Computed values

HSE03 predicts that the (10-10) surface of Ca2PdAl3 [P63/mmc] (9.7 Å film) has an electron work function of 3.02 eV.